When the reaction Ru(acac)2(CO)2 → C12H13O6Ru* + H* (by C-H scission; Ru(acac)2(CO)2 = bis(acetylacetonato)dicarbonylruthenium) on bare Pt(111) (1.67 nm² cell, gas at 10 Pa) is calculated with transition-state theory on r²SCAN+rVV10 (remark: this method missed its lab check on sticking probabilities), the log10(k_−1/s⁻¹) for the reverse step at 250 °C is 2.5 and the log10 of the reactive uptake coefficient at 250 °C is 0.0.
We ran transition-state theory on optB88-vdW//r²SCAN+rVV10 on the reaction C5H9O2* + H2 → tBuCOOH + H* at a full inhibitor layer of pivalic acid (bound by tBuCOOH → C5H9O2* + ½ H2; 3.8 per nm²) on bare Ru(0001) surface (1.57 nm² slab cell, gas phase at 10 Pa) (remark: r2SCAN+rVV10 missed its lab check on layers' densities and losses) and found that its log10(k_−1/s⁻¹) for the reverse step at 250 °C is 9.9, its Arrhenius-form activation energy for release of the gaseous product from the surface at 250 °C is 1.03 eV, its log10 of the rate coefficient for desorption of the gaseous product in s⁻¹ at 250 °C is 8.9 and its log10 of the reactive uptake coefficient at 250 °C is -5.9.
When the reaction Ru(tmm)(CO)3 → C7H5O3Ru* + H* (by C-H scission; Ru(tmm)(CO)3 = tricarbonyl(trimethylenemethane)ruthenium) at a full inhibitor layer of (dimethylamino)trimethylsilane (bound by SiMe3(NMe2) → SiC5H14N* + ½ H2; 1.9 per nm²), less one molecule per cell, on bare Ir(111) surface (1.59 nm² slab cell, gas phase at 10 Pa) is calculated with transition-state theory on optB88-vdW//r²SCAN+rVV10 (remark: not checked against measurements; other bonds change too; with estimated vibrations), the log10(k_−1/s⁻¹) for the reverse step at 250 °C is 10.1 and the log10 of the reactive uptake coefficient at 250 °C is 0.0.
We ran transition-state theory on optB88-vdW//r²SCAN+rVV10 on the reaction Hf(NEtMe)4 → HfC12H32N4(H)* (in which the surface's O-H bond parts, with what it took from the surface in brackets; Hf(NEtMe)4 = tetrakis(ethylmethylamido)hafnium) at a full inhibitor layer of (dimethylamino)trimethylsilane (bound by SiMe3(NMe2) + H* → SiC3H9* + C2H7N; 2.5 per nm²) on amorphous HfO2 with 6.7 OH per nm² (1.19 nm² cell, gas at 10 Pa) (remark: not checked against measurements; a product has no bond to the surface, and might desorb; an unconfirmed saddle; one patch of a glass that a learned potential made; with estimated vibrations) and found that its log10(k_−1/s⁻¹) for the reverse step at 250 °C is 12.1.
We ran transition-state theory on r²SCAN+rVV10 on the reaction O-H* + SiH(NMe2)3 → O-SiH(NMe2)2* + HNMe2 (SiH(NMe2)3 = tris(dimethylamino)silane) on methylated amorphous SiO2 (a model of SiOCH), with 2.8 Si-CH3 and 1.4 OH per nm² (1.45 nm² cell, gas at 10 Pa) (remark: this method missed its lab check on sticking probabilities; one patch of a glass that a learned potential made; the slab may have a lower form) and found that its log10(k_−1/s⁻¹) for the reverse step at 250 °C is 0.8.
We ran transition-state theory on rev-vdW-DF2//r²SCAN+rVV10 on the reaction Ru(tmm)(CO)3 → C7H5O3Ru* + H* (by C-H scission; Ru(tmm)(CO)3 = tricarbonyl(trimethylenemethane)ruthenium) on bare Ta(110) surface (1.23 nm² slab cell, gas phase at 10 Pa) (remark: this method missed its lab check on sticking probabilities) and found that its log10(k_−1/s⁻¹) for the reverse step at 250 °C is 2.7 and its log10 of the reactive uptake coefficient at 250 °C is 0.0.
When the reaction [C6H6N]* + MoCl5 → Cl* + [C6H6N]MoCl4 at a full inhibitor layer of aniline (bound by aniline + OH* → C6H6N* + H2O; 4.9 per nm²), less one molecule per cell, on hydroxylated wurtzite ZnO(0001), with 5.6 bridging OH per nm² (1.44 nm² cell, gas at 10 Pa) is calculated with transition-state theory on rev-vdW-DF2//r²SCAN+rVV10 (remark: not checked against measurements; from a constrained structure, not a true saddle; in the adsorbed product the ligand only bridges to the surface; its electronic state is in doubt; other bonds change too; the polar slab has an unscreened field; the reference layer relaxed to a lower form; with estimated vibrations), the log10(k_−1/s⁻¹) for the reverse step at 400 °C is -5.3.
We ran transition-state theory on rev-vdW-DF2//r²SCAN+rVV10 on the reaction N-H* + MoO2Cl2 → N-MoO2Cl* + HCl on θ-phase TaN(0001) capped by one monolayer of NH in the next N positions (0.89 nm² slab cell, gas phase at 10 Pa) (remark: this method missed its lab check on sticking probabilities; a structure isn't fully relaxed; its electronic state is in doubt; with estimated vibrations) and found that its log10(k_−1/s⁻¹) for the reverse step at 250 °C is -1.2.